DFT results

LiCoMoO$_{4}$ in P4$_{1}$22, no. 91 by PBE+U -> total magnetic moment per atom 0.3 μB per atom
titanium bismuth iron oxide TiBiFe2O6 in C2/m, No. 12 by DFT-r2SCAN (remark: not the ground state) -> total magnetic moment per atom 0.5 μB per atom
Mn$_{2}$NH in R$\bar{3}$m, no. 166 by DFT-PBEsol -> total magnetic moment per atom 0.9 μB per atom
Heusler MnCo2Sb in Fm-3m by rSCAN -> total magnetic moment per atom 1.5 μB per atom
ErNbMo$_{4}$ in F$\bar{4}$3m, no. 216, uniaxially strained by -1% along [110] by DFT-PBEsol -> total magnetic moment per atom 0.4 μB per atom
Ni$_{3}$Fe$_{2}$GeO$_{8}$ in P6$_{3}$mc, no. 186 by PBE+U -> total magnetic moment per atom 0.3 μB per atom
FeCoNi2B2 in Fmm2 by revTPSS -> total magnetic moment per atom 0.5 μB per atom
Zn$_{2}$MnO$_{4}$ in P4$_{1}$22, no. 91 by PBE+U -> total magnetic moment per atom 0.4 μB per atom